Formula & Space group & Case & Method & Remark & Result \\
\hline
Ni3B7O13I & F-43c & at 300 K & r²SCAN+U & - & phononic part of the thermal conductivity 2.3 W/mK; lattice thermal conductivity κ_l in the absence of isotopic disorder 2.4 W/mK; κ_ph with boundary scattering for 100 nm grains 2.3 W/mK; lattice component of thermal diffusivity 0.94 mm²/s; heat capacity at constant volume (C_v) 2.48 MJ/(m³ K); heat-capacity-weighted mean anharmonic linewidth relative to frequency (%) 6.4 \\
cubic Na3PSe4 & No. 217 & - & r²SCAN + spin-orbit coupling & - & intrinsic Seebeck coefficient at 900 K -278 uV/K \\
BaCuInF7 & C2/c & at 300 K & r²SCAN & - & median mean free path (MFP) of heat-conducting phonons 11 nm; median phonon group velocity (heat-carrying modes) 2.0 km s⁻¹; median relaxation time of heat-carrying phonons 5.6 ps \\
SnMg3SrN4 & No. 8 & - & r²SCAN & - & electron polaron coupling constant α 1.05; polaron binding energy for electrons 48 meV; effective mass of the electron polaron 0.26 m0; hole–LO-phonon Fröhlich coupling α_h 3.23; hole polaron stabilization energy 157 meV; average ħω_LO 45 meV \\
cubic PtK2Br6 & No. 225 & - & r²SCAN + spin-orbit coupling & The undoped crystal's own electrons and holes change the coefficient by 10 μV/K or more up to 10¹⁸ per cm³ at 900 K, and the second set's often at heavier doping and lower temperature too. Those values hang on the gap, and on giving electrons and holes the same relaxation time. r2SCAN usually makes a gap too narrow. HSE06 gives these bands a gap of 1.94 eV & 600 K intrinsic carrier concentration 1.7e+15 cm^-3; 900 K intrinsic carrier concentration 1.8e+17 cm^-3 \\
MgBa3Sb2O9 & No. 164 & - & r²SCAN & - & high-frequency edge of the phonon DOS 741 cm^-1; ⟨ω_ph⟩ 309 cm^-1; Debye temperature from the first moment of the phonon density of states 592 K; width of the largest phonon bandgap 33 cm^-1; ZPE 57.4 meV per atom; specific heat at constant volume at 298 K 0.369 J g⁻¹ K⁻¹ \\
AgTbTe2 & No. 113 & at 300 K & r²SCAN+rVV10 & - & phonon frequency at 50% of cumulative κ_lat (grain size 100 nm) 32 cm^-1; phonon frequency at 90% of cumulative κ_lat (grain size 100 nm) 96 cm^-1 \\
CuPtGaO4 & Imma & - & r²SCAN + spin-orbit coupling & The undoped crystal's own electrons and holes change the coefficient by 10 μV/K or more up to 10¹⁹ per cm³ at 600 K and up to 10²⁰ at 900 K, and the second set's often at heavier doping and lower temperature too. Those values, of which some even have their sign reversed, hang on the gap, and on giving electrons and holes the same relaxation time. r2SCAN usually makes a gap too narrow. HSE06 gives these bands a gap of 1.43 eV; The holes are so heavy that they may hop rather than move in bands, which the calculation assumes & 300 K intrinsic carrier concentration 6.6e+15 cm^-3; 600 K intrinsic carrier concentration 2.6e+18 cm^-3; 900 K intrinsic carrier concentration 3e+19 cm^-3 \\